Calculated properties

La12RhIr6 (space group No. 148) / DFT (r2SCAN) / La 5d partial density of states at the Fermi level per eV per La atom 0.72 / La 4f partial density of states at the Fermi level per eV per La atom 0.058 / Rh 4d partial density of states at the Fermi level per eV per Rh atom 0.076 / Ir 5d partial density of states at the Fermi level per eV per Ir atom 0.11
La4SnSbSe2 (space group No. 10) / r2SCAN+rVV10 / bulk resistivity times mean free path along the axis where the product is largest 33.2 ×10⁻¹⁶ Ω m²
BaSr2AlO4F (space group No. 140) / hybrid DFT (HSE06) / calculated min. direct gap 6.21 eV / calculated band gap with SOC 6.12 eV
ZrVCo2 (space group No. 62) / DFT (r2SCAN) / DOS(EF) 0.70 per eV per atom
AuZnAl (space group No. 70) / DFT (r2SCAN) / average atomic basin volume of gold from Bader analysis 31.2 Å³ / average atomic basin volume of zinc from Bader analysis 14.9 Å³ / average atomic basin volume of aluminum from Bader analysis 8.3 Å³
In2Te3 (space group No. 12) / r2SCAN + spin-orbit coupling / bandgap (r2SCAN, SOC included) 0.89 eV [observed: In2Te3 (α, cubic, F-43m): band gap = 1.02 eV]
Y2ScGaN (space group No. 123) / DFT (r2SCAN) / zz component of the Y electric-field-gradient tensor in its principal axis system -15.1 ×10²¹ V/m² / electric field gradient asymmetry η at the yttrium nucleus 0.02 / zz component of the Sc electric-field-gradient tensor in its principal axis system -10.1 ×10²¹ V/m² / electric field gradient asymmetry η at the scandium nucleus 0.00 / Sc quadrupolar coupling constant CQ (absolute value) 53.9 MHz / highest NQR transition frequency for Sc 11.5 MHz
Sr6ZnIn (space group No. 139) / DFT (r2SCAN) / single-crystal elastic constant C11 32.9 GPa / single-crystal elastic constant C12 10.2 GPa / single-crystal elastic constant C13 11.5 GPa / single-crystal elastic constant C33 27.7 GPa / single-crystal elastic constant C44 12.7 GPa / single-crystal elastic constant C66 17.5 GPa
Rh2O3(II)-type In2O3 / DFT (r2SCAN) / c-axis hole effective mass 4.4 m_e / mh* along a 4.4 m_e / hole effective mass along the b axis 5.5 m_e
CaRh4In8 (space group I4/mmm) / DFT (r2SCAN) / volume 19.7 Å³ per atom
C2N3S3 (space group P21/c) / r2SCAN+rVV10 shifted to the HSE06 gap / index of refraction along b at a wavelength of 589 nm 0.09 / principal refractive index at 589 nm (28° from a) 2.23 / n (λ = 589 nm, E at 14° to c) 2.85
La2MgFe2 (space group No. 65) / DFT (r2SCAN) / slope of ln(magnetic moment) vs. ln(volume) 0.55 / bulk modulus 40.3 GPa
Ba2GeBi2 (space group No. 14) / r2SCAN+rVV10 / average net Bader charge per Ba atom 1.27 e / average net Bader charge per Ge atom -0.34 e / average net Bader charge per Bi atom -1.10 e
Mg6InSn5 (space group No. 71) / DFT (r2SCAN) / volume 23.4 Å³ per atom
CuFe3Cr8S16 (space group P-4m2) / DFT (r2SCAN) / average atomic basin volume of copper from Bader analysis 13.9 Å³ / average atomic basin volume of iron from Bader analysis 12.8 Å³ / average atomic basin volume of chromium from Bader analysis 9.6 Å³ / average atomic basin volume of sulfur from Bader analysis 22.6 Å³
Rh2PdSn2 (space group P4/mbm) / DFT (r2SCAN) / number of electrons in occupied 5p states per Sn atom 2.5 / EF-referenced center of mass of the occupied Sn 5p partial DOS -3.99 eV
Sr2Zn3Ga4Ge (space group P-4m2) / DFT (r2SCAN) / formation energy from the elements -0.40 eV atom⁻¹
Hf4Fe3Al16 (space group P4/mmm) / DFT (r2SCAN) / DOS(EF) 0.30 per eV per atom
FeNi14Ru (space group No. 38) / DFT (r2SCAN) / ωp 4.17 eV / root-mean-square Fermi velocity 2.69 ×10⁵ m/s / resistivity–mean free path product (ρλ) 9.90 ×10⁻¹⁶ Ω m² / smallest principal plasma frequency 3.72 eV / ωp,max 4.40 eV / ρλ product along the best axis 8.52 ×10⁻¹⁶ Ω m²
NiGa2GeO6 (space group No. 15) / r2SCAN+U shifted to the HSE06 gap / principal refractive index at 589 nm (11° from a) 1.92 / index of refraction along b at a wavelength of 589 nm 1.94 / n (λ = 589 nm, E at 19° to c) 1.95
Ba3Mn2ScO9 (space group No. 194) / DFT (r2SCAN) / magnetic ordering (Curie) temperature 130 K / mean-field transition temperature TMF 217 K / Curie–Weiss temperature 217 K / bandwidth of the spin-wave dispersion 81 meV
RbBeCrS3 (space group No. 63) / DFT (r2SCAN) / average atomic basin volume of rubidium from Bader analysis 26.3 Å³ / average atomic basin volume of beryllium from Bader analysis 2.0 Å³ / average atomic basin volume of chromium from Bader analysis 9.7 Å³ / average atomic basin volume of sulfur from Bader analysis 28.4 Å³
KNa2OsO5 (space group No. 71) / DFT (r2SCAN) / formation energy from the elements -1.53 eV atom⁻¹
AlVO4 (space group No. 13) / DFT (r2SCAN) / calculated density 4.32 g cm⁻³
Pd8Al2Sb (space group No. 44) / DFT (r2SCAN) / number of electrons in occupied 5p states per Sb atom 3.1 / EF-referenced center of mass of the occupied Sb 5p partial DOS -4.68 eV
La3NiGa3Ge2 (space group No. 189) / DFT (r2SCAN) / La 5d partial density of states at the Fermi level per eV per La atom 0.64 / La 4f partial density of states at the Fermi level per eV per La atom 0.067 / Ni 3d partial density of states at the Fermi level per eV per Ni atom 0.75 / Ga 4s partial density of states at the Fermi level per eV per Ga atom 0.051 / Ga 4p partial density of states at the Fermi level per eV per Ga atom 0.26 / Ge 4s partial density of states at the Fermi level per eV per Ge atom 0.024
LaZn (space group No. 63) / DFT (r2SCAN) / σ_abs/V for a small spherical nanoparticle in water at λ = 400–700 nm 24 μm²/μm³ / σ_abs/V for a small spherical nanoparticle in water at λ = 700–1350 nm 4.2 μm²/μm³
Gd3OSF5 (space group No. 6) / DFT (r2SCAN) / volume 14.6 Å³ per atom
Sr2In3Ge2 (space group No. 12) / DFT (r2SCAN) / ε2 at 0.5 eV excluding the intraband (Drude) term 81 / ε2 at 0.75 eV excluding the intraband (Drude) term 53 / ε2 at 1 eV excluding the intraband (Drude) term 38 / ε2 at 1.25 eV excluding the intraband (Drude) term 33 / ε2 at 1.5 eV excluding the intraband (Drude) term 29 / ε2 at 2 eV excluding the intraband (Drude) term 21
BaMg2Au3 (space group No. 63) / DFT (r2SCAN) / Mg quadrupolar coupling constant CQ (absolute value) 3.85 MHz / highest NQR transition frequency for Mg 1.14 MHz
Ba2AlSn3 (space group Cm) / DFT (r2SCAN) / formation energy from the elements -0.60 eV atom⁻¹
C9H5N3S (space group No. 2) / hybrid DFT (HSE06) / calculated min. direct gap 3.33 eV / calculated band gap with SOC 3.23 eV